Relaxed structures from a DFT study of the aqueous equilibrium [Mn(H2O)6]³⁺ + C2O4²⁻ ⇌ [Mn(C2O4)(H2O)4]⁺ + 2 H2O; ligand, in any protonation state: oxalate

They can include metastable forms and fragments. Learned potentials proposed many of the starting structures.

A dissolved species (2 C, 8 H, 1 Mn and 8 O atoms, charge +1, quintet), relaxed in B3LYP-D4 in a continuum of water:
19
pbc="F F F"
Mn -0.16 0.133 -0.077
O 0.257 -0.853 1.481
C 1.204 -1.748 1.363
O 1.596 -2.473 2.255
C 1.792 -1.785 -0.075
O 1.21 -0.918 -0.862
O 2.686 -2.539 -0.4
O -1.608 1.124 0.899
O -0.52 1.134 -1.794
O 1.238 1.809 0.347
O -1.721 -1.3 -0.75
H -1.4 1.03 -2.196
H -2.627 -0.957 -0.823
H -1.799 2.033 0.603
H 1.083 2.277 1.184
H 2.177 1.558 0.36
H -1.549 1.15 1.871
H -0.314 2.086 -1.798
H -1.546 -1.761 -1.587

A dissolved species (2 C, 10 H, 1 Mn and 9 O atoms, charge +1, quintet), relaxed in B3LYP-D4 in a continuum of water:
22
pbc="F F F"
Mn 0.454 -0.516 -0.692
O -0.215 0.563 0.795
C -1.116 0.342 1.681
O -1.761 -0.687 1.863
C -1.372 1.568 2.604
O -2.189 1.544 3.495
O -0.629 2.629 2.339
O 1.224 -1.438 -2.031
O -1.397 -0.156 -1.764
O -0.443 -2.215 0.119
O 1.12 1.32 -1.497
O 2.235 -0.809 0.482
H -0.04 2.43 1.58
H 0.642 -1.549 -2.803
H -1.881 -0.951 -2.044
H -1.31 0.394 -2.56
H -0.903 -2.792 -0.513
H -1.109 -1.907 0.785
H 1.285 2.037 -0.862
H 1.908 1.267 -2.063
H 2.451 -0.101 1.112
H 3.047 -0.973 -0.026

A dissolved species (2 C, 8 H, 1 Mn and 8 O atoms, charge +1, quintet), relaxed in B3LYP-D4 in a continuum of water:
19
pbc="F F F"
Mn -0.164 0.009 0.059
O 1.107 -0.661 -1.177
C 2.344 -0.721 -0.757
O 3.288 -1.117 -1.409
C 2.484 -0.217 0.707
O 1.335 0.163 1.204
O 3.544 -0.19 1.296
O -0.675 -2.042 0.74
O -1.7 -0.196 -1.239
O -1.366 0.706 1.509
O 0.048 2.072 -0.731
H -0.622 -2.743 0.069
H -1.538 -2.156 1.17
H -2.439 -0.766 -0.961
H -2.09 0.626 -1.588
H -0.956 1.296 2.167
H -2.201 1.127 1.234
H -0.714 2.667 -0.63
H 0.315 2.144 -1.662

A dissolved species (2 C, 8 H, 1 Mn and 8 O atoms, charge +1, quintet), relaxed in B3LYP-D4 in a continuum of water:
19
pbc="F F F"
Mn 0.151 -0.037 -0.067
O -0.85 -1.278 0.953
C -1.823 -0.784 1.674
O -2.565 -1.429 2.385
C -1.931 0.759 1.52
O -1.026 1.233 0.705
O -2.768 1.421 2.1
O 1.317 -1.517 -0.764
O 1.664 0.292 1.523
O 1.157 1.367 -1.116
O -1.14 -0.246 -1.862
H 0.918 -2.405 -0.807
H 1.06 1.346 -2.085
H -0.712 -0.563 -2.675
H 1.749 1.2 1.856
H -1.639 0.546 -2.122
H 2.108 1.461 -0.927
H 2.569 -0.002 1.328
H 1.761 -1.365 -1.618

A dissolved species (2 C, 8 H, 1 Mn and 8 O atoms, charge +1, quintet), relaxed in B3LYP-D4 in a continuum of water:
19
pbc="F F F"
Mn 0.011 -0.25 0.116
O -1.993 2.388 -1.968
C -1.236 1.757 -1.26
O -1.305 0.47 -1.038
C -0.047 2.413 -0.503
O 0.627 1.538 0.199
O 0.204 3.598 -0.572
O 1.435 -0.977 1.346
O -0.786 -2.09 -0.054
O -1.231 0.014 1.939
O 1.447 -0.767 -1.506
H 2.35 -0.947 1.012
H -0.171 -2.841 0.02
H -1.301 -0.748 2.537
H 1.735 -0.014 -2.048
H -1.345 -2.259 -0.834
H -0.984 0.767 2.502
H 1.451 -0.615 2.25
H 1.137 -1.438 -2.136

A dissolved species (2 C, 8 H, 1 Mn and 8 O atoms, charge +1, quintet), relaxed in B3LYP-D4 in a continuum of water:
19
pbc="F F F"
Mn -0.11 0.129 0.032
O -0.011 -3.742 -0.544
C 0.179 -2.547 -0.459
O -0.671 -1.679 0.026
C 1.496 -1.867 -0.929
O 1.474 -0.574 -0.735
O 2.421 -2.487 -1.413
O -1.872 0.702 0.81
O -0.963 0.558 -1.973
O 0.589 2.026 -0.014
O 0.735 0.017 2.08
H -1.886 1.543 1.3
H -2.347 0.049 1.354
H -0.324 0.771 -2.673
H -1.645 1.248 -2.023
H 0.104 2.664 -0.568
H 0.755 2.46 0.842
H 1.701 0.102 2.144
H 0.374 0.628 2.743

A dissolved species (2 C, 8 H, 1 Mn and 8 O atoms, charge +1, quintet), relaxed in B3LYP-D4 in a continuum of water:
19
pbc="F F F"
Mn -0.007 -0.138 0.106
O 1.816 1.197 -3.092
C 1.085 0.949 -2.155
O 1.301 0.027 -1.253
C -0.242 1.716 -1.894
O -0.859 1.275 -0.829
O -0.635 2.614 -2.61
O 1.02 1.283 1.469
O -1.179 -1.664 -0.998
O -1.461 -0.223 1.506
O 1.012 -1.649 0.949
H 0.544 2.11 1.654
H 1.294 0.94 2.335
H -2.071 -1.403 -1.28
H -1.279 -2.534 -0.578
H -1.213 0.016 2.417
H -1.976 -1.049 1.559
H 1.973 -1.674 0.791
H 0.879 -1.793 1.903

A dissolved species with 12 outer waters (2 C, 32 H, 1 Mn and 20 O atoms, charge +1, quintet), relaxed in B3LYP-D4 in a continuum of water:
55
pbc="F F F"
Mn -0.563 -0.921 1.254
O -1.571 -2.103 2.376
C -2.563 -1.577 3.031
O -3.315 -2.18 3.777
C -2.708 -0.052 2.767
O -1.802 0.389 1.941
O -3.576 0.624 3.29
O 0.589 -2.41 0.747
O 0.84 -0.367 2.893
O 0.386 0.417 0.15
O -1.903 -1.263 -0.507
H 0.104 -3.288 0.578
H 0.106 0.559 -0.815
H -1.361 -1.556 -1.28
H 0.876 0.629 2.981
H -2.322 -0.405 -0.79
H 1.366 0.397 0.138
H 1.754 -0.656 2.749
H 1.225 -2.255 -0.014
O 1.391 4.24 -1.214
H 1.737 3.862 -0.371
H 0.427 4.256 -1.11
O 3.036 0.64 -0.665
H 3.998 0.571 -0.564
H 2.874 1.167 -1.49
O 2.17 2.146 -2.748
H 1.906 2.988 -2.29
H 2.639 2.403 -3.556
O -0.231 -1.909 -2.591
H 0.681 -2.061 -2.252
H -0.371 -2.54 -3.312
O -0.712 -4.628 0.376
H -0.445 -5.091 -0.433
H -1.653 -4.351 0.224
O 2.198 -1.941 -1.289
H 2.95 -2.539 -1.419
H 2.576 -1.041 -1.137
O -2.759 1.172 -1.402
H -1.932 1.207 -1.928
H -2.586 1.816 -0.678
O 2.522 2.953 0.957
H 3.348 3.364 1.256
H 2.791 2.137 0.481
O -0.182 0.812 -2.368
H -0.166 -0.114 -2.699
H 0.637 1.254 -2.692
O -1.925 2.868 0.71
H -1.022 3.085 0.433
H -1.828 2.054 1.25
O -3.222 -3.611 0.068
H -3.714 -3.913 -0.71
H -2.894 -2.711 -0.165
O 0.831 2.307 3.025
H -0.055 2.59 2.748
H 1.426 2.577 2.284

A dissolved species (12 H, 1 Mn and 6 O atoms, charge +3, quintet), relaxed in B3LYP-D4 in a continuum of water:
19
pbc="F F F"
Mn 0.011 -0.022 -0.053
O 1.944 0.288 -0.045
O 0.348 -1.972 0.812
O -1.915 -0.37 -0.137
O -0.161 0.725 1.752
O -0.337 1.919 -0.928
O 0.189 -0.775 -1.865
H 2.244 1.217 -0.067
H 2.464 -0.176 0.64
H 0.111 -2.758 0.291
H 0.026 -2.134 1.714
H -2.268 -1.028 0.492
H -2.507 0.407 -0.118
H 0.513 1.372 2.034
H -1.033 1.085 2.003
H -0.035 2.071 -1.84
H -0.098 2.714 -0.423
H 1.035 -1.212 -2.083
H -0.531 -1.354 -2.179

A dissolved species (12 H, 1 Mn and 6 O atoms, charge +3, quintet), relaxed in B3LYP-D4 in a continuum of water:
19
pbc="F F F"
Mn -0.049 -0.067 -0.074
O 1.948 0.713 -0.316
O 0.323 -0.599 1.773
O 0.567 -1.802 -0.738
O -0.495 0.432 -1.924
O -2.042 -0.875 0.136
O -0.687 1.687 0.526
H -2.422 -0.947 1.028
H 2.448 0.958 0.481
H 0.057 -2.588 -0.462
H 0.518 0.116 2.409
H -0.544 1.386 -2.125
H -0.023 2.292 0.908
H 0.983 -1.305 1.914
H -1.465 1.691 1.116
H 1.515 -2.008 -0.625
H -2.747 -0.523 -0.434
H 2.09 1.43 -0.958
H 0.026 0.01 -2.633

A dissolved species (12 H, 1 Mn and 6 O atoms, charge +3, quintet), relaxed in B3LYP-D4 in a continuum of water:
19
pbc="F F F"
Mn 0.023 -0.096 -0.039
O -0.939 -1.729 0.498
O -1.698 0.84 -0.114
O -0.196 -0.721 -2.095
O 0.969 1.503 -0.655
O 1.705 -1.095 0.054
O 0.265 0.486 2.024
H -1.765 -1.609 1.004
H -0.419 -2.426 0.941
H -1.997 1.14 -0.995
H -1.829 1.58 0.51
H -0.165 -0.053 -2.8
H -0.924 -1.325 -2.319
H 1.899 1.607 -0.373
H 0.525 2.362 -0.518
H 2.338 -0.836 0.752
H 2.205 -1.194 -0.779
H 0.368 1.432 2.227
H -0.363 0.133 2.677

A dissolved species with 12 outer waters (36 H, 1 Mn and 18 O atoms, charge +3, quintet), relaxed in B3LYP-D4 in a continuum of water:
55
pbc="F F F"
Mn -0.368 -0.364 -0.267
O 1.726 0.316 -0.051
O -0.069 -2.113 0.538
O -2.55 -1 -0.338
O -0.791 0.369 1.483
O -0.798 1.287 -1.191
O 0.016 -1.135 -2.011
H 2.25 0.327 -0.895
H 2.288 -0.129 0.629
H 0.857 -2.493 0.675
H -0.712 -2.379 1.246
H -2.728 -1.518 0.476
H -3.189 -0.245 -0.341
H -0.051 0.563 2.136
H -1.501 1.079 1.574
H -0.279 1.421 -2.035
H -0.757 2.167 -0.663
H 0.88 -1.68 -2.037
H -0.743 -1.704 -2.355
O 2.963 0.363 -2.447
H 2.243 0.844 -2.917
H 3.764 0.897 -2.561
O 1.18 0.938 3.14
H 1.462 1.769 2.685
H 0.948 1.181 4.049
O 2.301 -2.333 -2.049
H 2.469 -2.567 -1.109
H 2.792 -1.501 -2.209
O 2.381 -2.941 0.705
H 2.772 -2.26 1.305
H 2.591 -3.807 1.086
O -4.236 1.159 -0.318
H -4.211 1.676 -1.14
H -5.176 0.972 -0.163
O -0.707 3.48 0.143
H 0.158 3.378 0.607
H -1.393 3.265 0.81
O -2.651 2.206 1.648
H -3.098 2.339 2.497
H -3.339 1.903 1.007
O -2.237 -2.538 2.018
H -2.317 -2.084 2.873
H -2.581 -3.433 2.169
O 3.092 -0.735 2.092
H 2.491 -0.21 2.671
H 3.988 -0.404 2.256
O 0.675 1.631 -3.407
H 0.279 1.191 -4.178
H 0.769 2.561 -3.67
O -2.182 -2.392 -2.693
H -2.568 -2.041 -1.859
H -2.178 -3.356 -2.591
O 1.723 2.785 1.224
H 1.822 1.987 0.651
H 2.53 3.307 1.103

A dissolved species (2 C, 8 H, 1 Mn and 8 O atoms, charge +1, quintet), relaxed in B3LYP-D4 in a continuum of water:
19
pbc="F F F"
Mn -0.018 -0.057 -0.219
O 1.023 -0.537 1.286
C 0.987 0.287 2.301
O 1.59 0.14 3.344
C 0.066 1.508 2.024
O -0.475 1.452 0.835
O -0.112 2.394 2.835
O 0.606 -1.693 -1.2
O -1.833 -1.167 0.429
O -1.173 0.535 -1.763
O 1.627 1.056 -1.207
H 0.891 -2.448 -0.654
H 0.023 -2.049 -1.894
H -1.694 -2.11 0.618
H -2.254 -0.802 1.226
H -0.722 0.75 -2.599
H -1.941 -0.022 -1.986
H 1.902 0.748 -2.087
H 1.505 2.016 -1.291

A dissolved species (2 C, 10 H, 1 Mn and 9 O atoms, charge +1, quintet), relaxed in B3LYP-D4 in a continuum of water:
22
pbc="F F F"
Mn -0.636 0.057 -0.734
O 2.717 0.579 3.425
C 2.128 -0.04 2.571
O 2.251 -1.348 2.416
C 1.16 0.648 1.565
O 0.633 -0.176 0.736
O 0.983 1.861 1.64
O -0.87 2.077 -0.271
O -2.264 -0.305 0.644
O -1.684 0.177 -2.19
O 1.078 0.445 -1.99
O -0.49 -2.039 -0.941
H 1.906 0.013 -1.721
H -2.633 0.156 -1.981
H -0.669 -2.384 -1.832
H -2.665 -1.189 0.578
H -0.737 2.687 -1.016
H 0.963 0.239 -2.933
H 0.345 -2.445 -0.653
H -3.004 0.323 0.597
H -0.199 2.304 0.423
H 1.688 -1.639 1.669

A dissolved species (2 C, 8 H, 1 Mn and 8 O atoms, charge +1, quintet), relaxed in B3LYP-D4 in a continuum of water:
19
pbc="F F F"
Mn 0.031 0.004 -0.225
O -1.229 -0.65 1.025
C -1.196 -0.11 2.217
O -1.925 -0.409 3.14
C -0.096 0.982 2.328
O 0.561 1.129 1.207
O 0.107 1.61 3.347
O 1.431 0.75 -1.474
O 1.602 -1.489 0.289
O -1.325 1.558 -1.037
O -0.68 -1.242 -1.633
H -1.52 1.522 -1.988
H 1.376 -2.413 0.094
H 1.117 1.174 -2.293
H -1.154 -2.033 -1.319
H -1.071 2.478 -0.856
H 2.161 0.155 -1.721
H 1.871 -1.478 1.223
H -0.06 -1.537 -2.323

A dissolved species (2 C, 8 H, 1 Mn and 8 O atoms, charge +1, quintet), relaxed in B3LYP-D4 in a continuum of water:
19
pbc="F F F"
Mn 0.003 0.146 0.088
O -0.931 -1.219 -0.839
C -0.332 -2.379 -0.914
O -0.777 -3.364 -1.467
C 1.048 -2.366 -0.199
O 1.316 -1.198 0.324
O 1.772 -3.339 -0.147
O -1.066 -0.34 1.971
O -1.457 1.508 -0.226
O 1.119 1.445 1.135
O 0.902 0.903 -1.795
H -1.055 0.336 2.668
H -1.994 -0.612 1.883
H -1.225 2.291 -0.756
H -1.938 1.827 0.558
H 2.085 1.317 1.103
H 0.955 2.394 0.985
H 1.233 1.816 -1.788
H 0.34 0.835 -2.585

A dissolved species (2 C, 8 H, 1 Mn and 8 O atoms, charge +1, quintet), relaxed in B3LYP-D4 in a continuum of water:
19
pbc="F F F"
Mn 0.054 0.153 0.216
O -2.336 -0.849 -2.717
C -1.486 -0.746 -1.856
O -1.37 0.258 -1.027
C -0.393 -1.825 -1.618
O 0.41 -1.499 -0.638
O -0.316 -2.841 -2.277
O 1.588 0.013 1.52
O 1.526 1.223 -1.062
O -0.494 1.907 1.039
O -1.18 -0.838 1.775
H 2.483 0.013 1.136
H 1.552 -0.725 2.155
H 1.635 0.847 -1.952
H 1.351 2.168 -1.199
H 0.209 2.453 1.433
H -1.043 2.5 0.495
H -1.004 -1.781 1.922
H -1.185 -0.43 2.657

A dissolved species (2 C, 8 H, 1 Mn and 8 O atoms, charge +1, quintet), relaxed in B3LYP-D4 in a continuum of water:
19
pbc="F F F"
Mn -0.09 0.004 -0.153
O -0.138 -1.468 1.037
C 0.759 -1.47 1.99
O 0.876 -2.331 2.838
C 1.683 -0.222 1.919
O 1.368 0.563 0.922
O 2.583 -0.025 2.709
O -1.517 1.21 1.044
O 0.051 1.609 -1.372
O -1.622 -0.765 -1.202
O 1.282 -1.003 -1.58
H -1.15 2.002 1.47
H -2.334 1.503 0.607
H 0.23 1.435 -2.314
H -0.676 2.257 -1.336
H -2.212 -0.142 -1.664
H -2.192 -1.407 -0.742
H 2.154 -0.591 -1.695
H 0.945 -1.157 -2.478

A dissolved species (2 C, 8 H, 1 Mn and 8 O atoms, charge +1, quintet), relaxed in B3LYP-D4 in a continuum of water:
19
pbc="F F F"
Mn -0.062 0.048 -0.153
O -0.229 -0.208 1.719
C 0.569 -1.095 2.253
O 0.6 -1.391 3.43
C 1.501 -1.749 1.194
O 1.287 -1.271 -0.004
O 2.321 -2.598 1.473
O 1.347 1.739 0.129
O 0.231 0.154 -2.137
O -1.675 -1.423 -0.553
O -1.522 1.444 -0.201
H 1.233 2.248 0.949
H 1.393 2.399 -0.583
H -0.055 0.971 -2.584
H 1.126 -0.049 -2.466
H -2.108 -1.37 -1.421
H -2.396 -1.46 0.097
H -1.255 2.36 -0.398
H -2.307 1.251 -0.744

A dissolved species (2 C, 8 H, 1 Mn and 8 O atoms, charge +1, quintet), relaxed in B3LYP-D4 in a continuum of water:
19
pbc="F F F"
Mn -0.034 -0.135 -0.088
O -0.74 0.206 1.634
C -0.606 1.427 2.082
O -0.999 1.824 3.16
C 0.13 2.342 1.064
O 0.364 3.513 1.281
O 0.454 1.696 -0.026
O -0.663 -2.038 0.025
O -1.934 0.353 -1.128
O 1.955 -0.755 0.68
O 0.75 -0.393 -1.934
H -0.247 -2.679 -0.579
H -0.672 -2.446 0.91
H -1.89 1.034 -1.82
H -2.414 -0.392 -1.526
H 2.195 -1.69 0.571
H 2.716 -0.249 0.354
H 0.129 -0.619 -2.65
H 1.506 -1.002 -2.01

A dissolved species with 12 outer waters (2 C, 32 H, 1 Mn and 20 O atoms, charge +1, quintet), relaxed in B3LYP-D4 in a continuum of water:
55
pbc="F F F"
Mn 0.302 -0.334 0.641
O -0.581 -1.902 -0.108
C 0.178 -2.942 -0.264
O -0.146 -3.983 -0.816
C 1.597 -2.728 0.335
O 1.733 -1.569 0.896
O 2.475 -3.575 0.267
O -0.49 -0.867 2.651
O -1.242 0.809 0.335
O 1.405 1.151 1.355
O 1.114 -0.002 -1.396
H -0.297 -0.136 3.276
H -1.48 -0.948 2.656
H -1.205 1.479 -0.414
H -1.655 1.258 1.137
H 2.406 0.951 1.292
H 1.266 1.998 0.832
H 1.852 0.645 -1.486
H 0.491 0.173 -2.142
O -0.638 0.523 -3.42
H -0.218 0.7 -4.275
H -1.276 -0.226 -3.579
O 3.941 0.761 0.992
H 4.22 -0.183 0.913
H 3.909 1.105 0.074
O -1.085 2.512 -1.657
H -0.995 1.88 -2.416
H -1.87 3.053 -1.835
O 0.092 1.597 3.8
H 0.759 1.643 3.083
H 0.509 1.959 4.596
O -2.304 -1.534 -3.924
H -2.404 -2.29 -3.29
H -3.21 -1.26 -4.133
O -2.645 -3.627 -2.168
H -1.783 -3.825 -1.745
H -3.134 -3.152 -1.467
O 1.122 3.281 -0.203
H 0.32 3.151 -0.762
H 1.068 4.179 0.158
O -2.293 1.879 2.488
H -2.645 2.779 2.412
H -1.505 1.936 3.079
O -3.211 -0.841 2.603
H -3.381 -1.136 1.68
H -3.179 0.134 2.56
O 3.137 1.872 -1.427
H 2.545 2.583 -1.09
H 3.545 2.213 -2.236
O 4.839 -1.873 0.732
H 4.111 -2.522 0.653
H 5.357 -2.171 1.496
O -3.371 -1.779 -0.046
H -2.392 -1.774 -0.11
H -3.656 -1.024 -0.584
